Simulation summary

* ScCuSi2 [Cmcm]: DFT (r2SCAN) position of the reflectivity dip 630 nm, dip reflectivity R<sub>dip</sub> 54 %
* Co<sub>2</sub>C [No. 58]: DFT (r2SCAN) position of the reflectivity dip 480 nm, dip reflectivity R<sub>dip</sub> 48 %
* TiV2Mn3 [P4/mmm]: DFT (r2SCAN) position of the reflectivity dip 540 nm, dip reflectivity R<sub>dip</sub> 47 %
* ScHfCu<sub>4</sub> [No. 216]: DFT (r2SCAN) position of the reflectivity dip 400 nm, dip reflectivity R<sub>dip</sub> 44 %
* Ti<sub>2</sub>Zn [No. 63]: DFT (r2SCAN) position of the reflectivity dip 400 nm, dip reflectivity R<sub>dip</sub> 45 %
* Pt<sub>5</sub>InGa [No. 123]: DFT (r2SCAN) position of the reflectivity dip 620 nm, dip reflectivity R<sub>dip</sub> 58 %
* V<sub>2</sub>PtN [No. 166]: DFT (r2SCAN) position of the reflectivity dip 630 nm, dip reflectivity R<sub>dip</sub> 62 %
* Sc<sub>6</sub>Ni<sub>5</sub>Ge [No. 65]: DFT (r2SCAN) position of the reflectivity dip 660 nm, dip reflectivity R<sub>dip</sub> 34 %
* BaPtSn<sub>2</sub>Si [No. 107]: DFT (r2SCAN) position of the reflectivity dip 740 nm, dip reflectivity R<sub>dip</sub> 48 %
* Pt<sub>2</sub>Ga<sub>2</sub>Al [No. 164]: DFT (r2SCAN) position of the reflectivity dip 660 nm, dip reflectivity R<sub>dip</sub> 42 %
* pyrite-type CuS<sub>2</sub>: r2SCAN+rVV10 position of the reflectivity dip 610 nm, dip reflectivity R<sub>dip</sub> 5 %
* Hf<sub>2</sub>MoSn [No. 123]: DFT (r2SCAN) position of the reflectivity dip 520 nm, dip reflectivity R<sub>dip</sub> 50 %